| Formula | Space group | Functional | Result |
|---|---|---|---|
| Ni2MnFe3(PO4)6 | R3 | r2SCAN+U | magnetization 0.58 T; P(E$_F$) 58 % |
| Ga$_2$MoNb$_3$C$_2$ | P3m1 | r²SCAN | real part ε$_1$ of the complex permittivity for 633 nm light 8.8; ε$_2$ at 633 nm 17 |
| La5Pd2Sn | I4/mcm | r²SCAN | atomic volume 29.9 Å³/atom |
| Ba2CaAlSn2 | Ibam | r²SCAN | V$_{zz}$(Sn) -15.3 ×10²¹ V/m²; asymmetry parameter η of the Sn EFG tensor 0.52 |